With r2SCAN molecular dynamics, we obtain for the recoil ejection of TiO from the surface of initially bare TiN(100), then modified (N replaced by O: 1.4 per nm²) (kick along the outward normal to the group TiO as a whole with ligands that it shared with its neighbours, which has 4 Ti-N and 4 O-Ti bonds to the surface and whose Ti lies 0.20 Å below the highest atom, 0.71 nm² cell at 0 K, one trajectory after a recoil of 11.17 eV) a net restoring force F acting on the recoiling TiO at 109.96 fs of 0.69 eV/Å and a net restoring force F acting on the recoiling TiO at 139.62 fs of 0.26 eV/Å.